We ran r2SCAN+rVV10 on the band of the symmetric C-H stretch of CH3 bonded to C (mixed with the antisymmetric C-H stretch of CH3 bonded to N; one mode per cell) at the reacting site after the step O-H* + (O)2Hf(NEtMe)2* → (O)3Hf(NEtMe)* + HNEtMe (earlier: Hf(NEtMe)4 binds at O-H and loses NEtMe as HNEtMe, then the grafted group loses NEtMe as HNEtMe to another O-H) on a-SiO2 (4.1 OH/nm²) (A_cell = 1.5 nm²) (remark: not checked against measurements; one small patch, and a learned potential made the glass; the product may have lower forms) and found that its infrared intensity (per cell, field normal to the surface) is 4.0 km/mol. When the band of the bend of CH bonded to two C (the 6th highest in wavenumber of 7 such; one mode per cell) at the reacting site after the step Si-H* + CoCp2 → Si-C5H5* + CoH(C5H5) on Si(100)-(2×1):H with one H bonded to each Si of every dimer (A_cell = 1.2 nm²) is calculated with DFT (PBEsol) (remark: not checked against measurements; the product may have lower forms; rough, from few k-points), the infrared intensity (per cell, summed over both in-plane directions) is 7.6 km/mol. We ran rev-vdW-DF2 on the band of the antisymmetric Ru-C stretch of C bonded to O and Ru (mixed with the skeletal bend at C bonded to three C and Ru; one mode per cell) at the reacting site after the step Ru(dmbd)(CO)3 → Ru(dmbd)(CO)2* + CO (dmbd = 2,3-dimethylbutadiene) on β-Si3N4(0001) with NH2 and NH coverages of 6.0 and 6.0 nm⁻² (A_cell = 1.5 nm²) (remark: not checked against measurements; the product may have lower forms; less sure, as it couples to atoms that were held) and found that its infrared intensity (per cell, field normal to the surface) is 0.4 km/mol.